Computed values

Task: estimate the revPBE result for alpha-SnSe in Pnma (remark: of the electrons alone, at long wavelengths).
Answer: refractive index 3.74 and birefringence 0.327
Experiment gives it a refractive index of 3.8 (at 589 nm).